DFT results

PET-MAD-S 1.6 (machine-learned potential) run on Cu2ClBr [Amm2] finished: volume = 17.8 Å³/atom